Task: estimate the LDA result for rock-salt VH (Fm-3m).
Answer: enthalpy of formation -0.31 eV per atom

Task: estimate the PBE result for MoMn3Cu2C (Fd-3m, No. 227).
Answer: enthalpy of formation 0.34 eV per atom